Compound, Symmetry, System, Method, Volume per atom [A^3/atom]
GaAlAs2, P3m1, -, PBEsol, 23
Ge3Si7, Cm, -1.6% uniaxial strain along [010], SevenNet-l3i5 (machine-learned potential), 21